Computed values

Q: What does DFT (r2SCAN) give for Co3Ir3Ta2 (space group Pm) (remark: doubtful: the cells may be in different spin or electronic states, so their differences needn't come from the stated change)?
A: The reflectance at 589 nm is 57.04 %, the refractive index at 589 nm is 4.737, the extinction coefficient at 589 nm is 3.345, the refractive index at 193 nm is 1.392 and the extinction coefficient at 193 nm is 2.486.